Computed values

[PBEsol on HSE06 bands + spin-orbit coupling] cubic ordered In0.875Al0.125P in F-43m, hole transport: highest phonon energy = 50 meV
[PBEsol + spin-orbit coupling] tetragonal ordered IrGa0.5Al0.5 in P4/mmm: highest phonon energy = 47 meV